{"compound": "Ti2PdGe2", "space_group": "C2/m", "method": "r2SCAN", "worst-axis resistivity scaling figure of merit ρ_0 × λ [×10⁻¹⁶ Ω m²]": 34.1}
{"compound": "WRh3Ir2", "space_group": "Pmmn", "method": "r2SCAN", "worst-axis resistivity scaling figure of merit ρ_0 × λ [×10⁻¹⁶ Ω m²]": 14.8}
{"compound": "Sr2NiIrIn4", "space_group": "Amm2", "method": "r2SCAN", "worst-axis resistivity scaling figure of merit ρ_0 × λ [×10⁻¹⁶ Ω m²]": 28.1}
{"compound": "MnPd5Au2", "space_group": "Pbam", "method": "r2SCAN", "worst-axis resistivity scaling figure of merit ρ_0 × λ [×10⁻¹⁶ Ω m²]": 17.2}